Calculated properties

[DFT (PBEsol)] Nb4VRh5 in P4/mmm, +1.5% biaxial strain in the (001) plane: density of states within about 0.2 eV of the Fermi energy = 0.927 states/eV per atom, mean in-plane stress (negative in compression) = 5.071 GPa
[DFT-LDA] Zr3Mo5 in Im-3m, cubic: density of states within about 0.2 eV of the Fermi energy = 1.137 states/eV per atom
[LAK] CoPdNi2Si4 in Pm, monoclinic, biaxially strained by +1.5% in the (001) plane: density of states within about 0.2 eV of the Fermi energy = 0.247 states/eV per atom
[MS1] A15 V3Pt in Pm-3n, cubic: density of states within about 0.2 eV of the Fermi energy = 1.302 states/eV per atom
[WC] MgHf4N5 in I4/m, tetragonal: density of states within about 0.2 eV of the Fermi energy = 0.204 states/eV per atom
[DFT-LDA] SrMg5Ge2O in Cm, monoclinic, in the unit cell of SrMg5Sn2O: density of states within about 0.2 eV of the Fermi energy = 0.332 states/eV per atom
[HLE17] Ni2CuAl4 in R-3m, rhombohedral: density of states within about 0.2 eV of the Fermi energy = 0.308 states/eV per atom
[r2SCAN meta-GGA] Mg2Sc2Hf in I4/mmm, tetragonal, in the unit cell of Mg2Sc2Ti: density of states within about 0.2 eV of the Fermi energy = 0.716 states/eV per atom
[r2SCAN meta-GGA] Bi2PS in R-3m, rhombohedral, in the unit cell of Bi2AsS (remark: doubtful): density of states within about 0.2 eV of the Fermi energy = 0.511 states/eV per atom
[r2SCAN meta-GGA] ZrNi2Cd3 in P6/mmm, hexagonal: density of states within about 0.2 eV of the Fermi energy = 0.763 states/eV per atom
[TPSS] Cr2Rh3 in I4/mmm, tetragonal, +6.75% shear deformation between [110] and [001]: density of states within about 0.2 eV of the Fermi energy = 0.996 states/eV per atom
[HSE06 hybrid DFT] Mo2Co in I4/mcm, tetragonal, [110] axis strained uniaxially by -0.75%: density of states within about 0.2 eV of the Fermi energy = 0.749 states/eV per atom